Calculated properties

CoFeS3Se [#6] by r2SCAN meta-GGA => computed band gap E_g 0.00 eV
Cs2H6Pt [#225] by r2SCAN meta-GGA => atomic volume 20.1 Å³/atom
Rb2TlPdCl5 [Cmmm] by r2SCAN meta-GGA => E_form -1.50 eV per atom
F8PbSn [#119] by r²SCAN+rVV10 => atomic volume 12.2 Å³/atom